Calculated properties

HSE06 ΔSCF gives an O atom (bonded to 2 Si at 1.60 to 1.71 Å with an angle of 140°; 3.0 Å from the defect's centre; 1.8 Å into the amorphous SiO2 from the interface) at interstitial O (charge -1; spin moment 1 μB; 4.1 Å into the amorphous SiO2 from the interface) in a stack of SiO2/Si(001) (biaxial strain: 1.5%, compressive) (remark: atoms' shifts narrowly missed their lab check; one small model of the interface; the mean of any spin-split line; includes a wider rearrangement of the stack; atoms move off their sites; a lower structure may be missing; not converged with the cell's size) a core-level O 1s binding-energy shift (relative to the mean line inside the amorphous SiO2 without the defect) of -2.08 eV.